Simulation summary

polar orthorhombic (Pca21) ZrO2, clamped to the polar phase's (011) plane at 0% biaxial strain, in its own lowest orientation / r²SCAN+rVV10 / average QTAIM atomic charge of Zr 2.69 e / average QTAIM atomic charge of O -1.35 e
Ti-substituted ZrO2 (monoclinic, P21/c) with a Ti cation fraction of 12.5%, εxx = εyy = -2% referred to the polar phase's (111) plane, this phase's own lowest-energy orientation, one SQS realization, Zr28Ti4O64 / r²SCAN+rVV10 (remark: the monoclinic phase is strongly distorted) / average QTAIM atomic charge of Zr 2.69 e
polar o-phase ZrO2 (Pca21, No. 29) with S at an anion-site fraction of 1.56%, supercell of Zr32O63S, σij = 0 for all components / r²SCAN+rVV10 / average QTAIM atomic charge of Zr 2.68 e / average QTAIM atomic charge of O -1.34 e / average QTAIM atomic charge of S -1.13 e